{"compound": "Al3Sc", "space_group": "Pm-3m, #221", "system": "Ge on the Al site", "method": "LAK + defect scattering theory", "remark": "not checked against measurements", "residual resistivity in the dilute limit [μΩ cm per at.%]": 1.45}